RbHoSeS in R3m was studied in r²SCAN+rVV10, where its distance to the next valence band equals 0.00 eV.